Within PBEsol, polar orthorhombic (Pca21) ZrO2 with Ca on 3.12% of the cation sites and compensating vacancies on 1.56% of the O sites ((001) film at 0% biaxial strain, one quasi-random Zr31CaO63 cell) (remark: not checked against measurements) is found to have a direction-averaged clamped-strain static permittivity of 26.3, an ε$_⊥$ (static, normal to the film plane, fixed strain) of 28.4, a ⟨ε$_∞$⟩ of 5.44, an ε$_{11}$^S (static, a = long axis) of 22.5, an ε$_{22}$^S (static) of 28.1 and a static dielectric tensor component ε$_{33}$ at fixed strain, with 3 along the polar axis c of 28.4.